First-principles data

According to MACE-MPA-0 (machine-learned potential), GaAlNP (R3m) has a bulk modulus B_0 of 88 GPa.

At the MACE-MPA-0 (machine-learned potential) level, MgCd3Pb2O8 (R-3m) shows a bulk modulus B_0 of 114 GPa.